Task: estimate the r²SCAN result for Ca incorporated on the In sublattice (Ca(In)) in wurtzite InN [P6₃mc, hexagonal].
Answer: distance from the Ca atom to its nearest neighbour, N (charge 0) 2.29 Å, displacement of the Ca atom from the lattice site (charge 0) 0.10 Å, distance from the Ca atom to its nearest neighbour, N (charge -1) 2.29 Å and displacement of the Ca atom from the lattice site (charge -1) 0.01 Å